Relaxed structures from a DFT study of SiH3SiHSiH3 adsorbed on Si-terminated tetragonal WSi2(112) precovered with 8.0 Cl per nm²

They can include metastable forms and reference structures, such as a clean host or a free molecule. Learned potentials proposed many of the starting structures, and made any amorphous part.

A slab (Cl10H7Si63W24), relaxed in rev-vdW-DF2 with the first 48 atoms held:
104
Lattice="12.8777 0 0 -3.2607 9.6582 0 0 0 27.5" pbc="T T F"
Si 3.079 3.092 6
Si 9.518 3.092 6
Si -0.154 6.311 6
Si 6.285 6.311 6
Si 3.051 9.531 6
Si 9.49 9.531 6
Si 5.51 2.3 6.67
Si 11.949 2.3 6.67
Si 2.276 5.519 6.67
Si 8.715 5.519 6.67
Si -0.957 8.739 6.67
Si 5.482 8.739 6.67
W 1.479 1.485 7.322
W 7.918 1.485 7.322
W 4.685 4.705 7.322
W 11.124 4.705 7.322
W 1.451 7.924 7.322
W 7.89 7.924 7.322
Si 3.887 0.671 7.973
Si 10.326 0.671 7.973
Si 0.654 3.89 7.973
Si 7.093 3.89 7.973
Si 3.86 7.109 7.973
Si 10.299 7.109 7.973
Si 3.085 3.098 8.643
Si 9.524 3.098 8.643
Si -0.148 6.317 8.643
Si 6.29 6.317 8.643
Si 3.057 9.537 8.643
Si 9.496 9.537 8.643
W 5.493 2.283 9.294
W 11.932 2.283 9.294
W 2.26 5.503 9.294
W 8.699 5.503 9.294
W -0.973 8.722 9.294
W 5.465 8.722 9.294
Si 1.462 1.468 9.946
Si 7.901 1.468 9.946
Si 4.668 4.688 9.946
Si 11.107 4.688 9.946
Si 1.435 7.907 9.946
Si 7.874 7.907 9.946
Si 3.893 0.676 10.616
Si 10.332 0.676 10.616
Si 0.66 3.896 10.616
Si 7.099 3.896 10.616
Si 3.866 7.115 10.616
Si 10.304 7.115 10.616
W 9.498 3.078 11.206
W 3.043 9.533 11.243
W 9.477 9.525 11.231
W 3.079 3.077 11.26
W -0.154 6.315 11.29
W 6.287 6.309 11.284
Si 2.263 5.514 11.888
Si -0.964 8.719 11.881
Si 5.49 8.753 11.884
Si 5.492 2.29 11.996
Si 11.918 2.32 12.013
Si 8.718 5.512 12.026
Si 1.423 1.492 12.714
Si 7.892 1.501 12.716
Si 1.422 7.899 12.711
Si 7.912 7.919 12.713
Si 4.692 4.694 12.755
Si 11.083 4.673 12.809
W 3.881 0.655 13.147
W 3.852 7.154 13.118
W 10.321 0.699 13.196
W 0.735 3.942 13.194
W 7.142 3.909 13.224
W 10.375 7.196 13.174
Si 3.093 3.101 13.823
Si 9.537 3.15 13.805
Si 6.15 6.477 13.845
Si 2.969 9.504 13.807
Si 9.413 9.574 13.785
Si -0.297 6.147 14.052
Si 2.581 5.437 14.499
Si 5.278 9.038 14.512
Si -1.168 9.106 14.457
Si 7.81 5.433 15.106
Si 4.459 1.658 15.292
Cl 6.331 2.845 15.364
Cl -0.113 2.983 15.449
Si 10.997 1.531 15.453
Cl 9.619 6.511 15.494
Cl -0.059 6.312 16.164
Cl 3.069 5.22 16.544
Cl 5.138 8.83 16.589
Cl -1.292 9.28 16.555
Cl 9.732 2.701 16.725
Cl 11.696 0.215 16.923
H 2.095 8.313 16.886
Cl 7.165 5.395 17.078
Si 4.341 1.569 17.66
H 1.315 2.71 17.78
H 5.431 2.529 18.038
Si 1.78 9.025 18.157
Si 2.346 2.225 18.73
H 0.693 8.302 18.879
H 3.001 9.083 19.015
H 1.826 1.052 19.492
H 2.713 3.311 19.688

A slab (Cl10H7Si63W24), relaxed in rev-vdW-DF2 with the first 48 atoms held:
104
Lattice="12.8777 0 0 -3.2607 9.6582 0 0 0 27.5" pbc="T T F"
Si 3.079 3.092 6
Si 9.518 3.092 6
Si -0.154 6.311 6
Si 6.285 6.311 6
Si 3.051 9.531 6
Si 9.49 9.531 6
Si 5.51 2.3 6.67
Si 11.949 2.3 6.67
Si 2.276 5.519 6.67
Si 8.715 5.519 6.67
Si -0.957 8.739 6.67
Si 5.482 8.739 6.67
W 1.479 1.485 7.322
W 7.918 1.485 7.322
W 4.685 4.705 7.322
W 11.124 4.705 7.322
W 1.451 7.924 7.322
W 7.89 7.924 7.322
Si 3.887 0.671 7.973
Si 10.326 0.671 7.973
Si 0.654 3.89 7.973
Si 7.093 3.89 7.973
Si 3.86 7.109 7.973
Si 10.299 7.109 7.973
Si 3.085 3.098 8.643
Si 9.524 3.098 8.643
Si -0.148 6.317 8.643
Si 6.29 6.317 8.643
Si 3.057 9.537 8.643
Si 9.496 9.537 8.643
W 5.493 2.283 9.294
W 11.932 2.283 9.294
W 2.26 5.503 9.294
W 8.699 5.503 9.294
W -0.973 8.722 9.294
W 5.465 8.722 9.294
Si 1.462 1.468 9.946
Si 7.901 1.468 9.946
Si 4.668 4.688 9.946
Si 11.107 4.688 9.946
Si 1.435 7.907 9.946
Si 7.874 7.907 9.946
Si 3.893 0.676 10.616
Si 10.332 0.676 10.616
Si 0.66 3.896 10.616
Si 7.099 3.896 10.616
Si 3.866 7.115 10.616
Si 10.304 7.115 10.616
W 3.068 3.084 11.217
W 9.505 3.095 11.24
W 9.493 9.536 11.231
W -0.15 6.314 11.258
W 6.272 6.318 11.284
W 3.055 9.518 11.258
Si 2.299 5.499 11.878
Si 8.717 5.52 11.913
Si 5.502 8.718 11.943
Si -0.961 8.762 11.871
Si 5.479 2.3 12.004
Si 11.943 2.309 11.998
Si 7.891 1.505 12.691
Si 4.656 4.657 12.741
Si 1.424 7.902 12.727
Si 1.453 1.496 12.763
Si 11.111 4.682 12.765
Si 7.87 7.94 12.834
W 10.315 7.151 13.126
W 3.9 0.685 13.196
W 10.367 0.729 13.188
W 0.701 3.941 13.172
W 7.146 3.899 13.168
W 3.828 7.135 13.205
Si 3.076 3.149 13.804
Si 9.51 3.141 13.831
Si -0.271 6.317 13.83
Si 2.963 9.498 13.847
Si 9.505 9.514 13.809
Si 6.473 6.191 13.861
Si 2.035 5.803 14.46
Si -0.954 8.826 14.487
Si 5.229 9.402 14.525
Si 8.807 5.642 14.614
Si 11.186 1.48 15.411
Cl 6.297 3.01 15.424
Cl -0.052 3.057 15.423
Cl 4.996 6.369 15.429
Si 4.562 1.497 15.454
Cl 1.979 5.861 16.548
Cl -1.013 8.563 16.553
Cl 5.259 9.268 16.599
Cl 3.27 2.605 16.718
Cl 12.11 0.148 16.761
Cl 10.003 2.524 16.815
Cl 5.368 0.22 16.9
Si 8.607 5.56 17.014
H -1.042 5.396 17.143
H 8.013 4.207 17.253
Si 10.706 5.603 18.094
H 5.741 6.489 18.2
Si 7.184 6.765 18.455
H 7.424 8.225 18.588
H -2.009 6.912 18.794
H 10.702 4.518 19.119
H 7.561 6.099 19.744

A slab (Cl10Si60W24), relaxed in rev-vdW-DF2 with the first 48 atoms held:
94
Lattice="12.8777 0 0 -3.2607 9.6582 0 0 0 27.5" pbc="T T F"
Si 3.079 3.092 6
Si 9.518 3.092 6
Si -0.154 6.311 6
Si 6.285 6.311 6
Si 3.051 9.531 6
Si 9.49 9.531 6
Si 5.51 2.3 6.67
Si 11.949 2.3 6.67
Si 2.276 5.519 6.67
Si 8.715 5.519 6.67
Si -0.957 8.739 6.67
Si 5.482 8.739 6.67
W 1.479 1.485 7.322
W 7.918 1.485 7.322
W 4.685 4.705 7.322
W 11.124 4.705 7.322
W 1.451 7.924 7.322
W 7.89 7.924 7.322
Si 3.887 0.671 7.973
Si 10.326 0.671 7.973
Si 0.654 3.89 7.973
Si 7.093 3.89 7.973
Si 3.86 7.109 7.973
Si 10.299 7.109 7.973
Si 3.085 3.098 8.643
Si 9.524 3.098 8.643
Si -0.148 6.317 8.643
Si 6.29 6.317 8.643
Si 3.057 9.537 8.643
Si 9.496 9.537 8.643
W 5.493 2.283 9.294
W 11.932 2.283 9.294
W 2.26 5.503 9.294
W 8.699 5.503 9.294
W -0.973 8.722 9.294
W 5.465 8.722 9.294
Si 1.462 1.468 9.946
Si 7.901 1.468 9.946
Si 4.668 4.688 9.946
Si 11.107 4.688 9.946
Si 1.435 7.907 9.946
Si 7.874 7.907 9.946
Si 3.893 0.676 10.616
Si 10.332 0.676 10.616
Si 0.66 3.896 10.616
Si 7.099 3.896 10.616
Si 3.866 7.115 10.616
Si 10.304 7.115 10.616
W 3.07 3.086 11.222
W 9.501 3.089 11.223
W 9.489 9.526 11.244
W -0.156 6.314 11.253
W 6.272 6.317 11.279
W 3.055 9.517 11.263
Si 2.302 5.504 11.875
Si 8.709 5.527 11.886
Si -0.956 8.756 11.872
Si 5.474 2.3 12.003
Si 11.948 2.302 12
Si 5.503 8.719 11.96
Si 7.885 1.509 12.655
Si 11.121 4.673 12.732
Si 1.416 7.895 12.745
Si 1.454 1.497 12.77
Si 4.657 4.659 12.773
Si 7.877 7.941 12.856
W 10.33 7.151 13.145
W 3.901 0.682 13.205
W 10.363 0.737 13.212
W 0.702 3.944 13.171
W 7.16 3.9 13.184
W 3.831 7.132 13.187
Si 3.069 3.144 13.814
Si 9.544 3.099 13.792
Si 6.508 6.189 13.844
Si -0.243 6.32 13.822
Si 2.962 9.486 13.848
Si 9.505 9.551 13.826
Si 9.006 5.422 14.393
Si 2.055 5.808 14.465
Si -1.001 8.872 14.513
Si 5.198 9.515 14.578
Cl -0.053 3.081 15.435
Cl 5.086 6.536 15.421
Si 4.56 1.492 15.462
Si 11.134 1.568 15.456
Cl 6.322 2.997 15.451
Cl 1.997 5.859 16.551
Cl -1.105 8.533 16.565
Cl 3.272 2.617 16.714
Cl 9.919 2.799 16.725
Cl 5.218 9.436 16.654
Cl 5.308 0.188 16.91
Cl 11.94 0.293 16.909
